First-principles data

Calculations on Ti5C4Bi in R-3m with DFT-r2SCAN yield a ΔH_f of -0.8 eV per atom.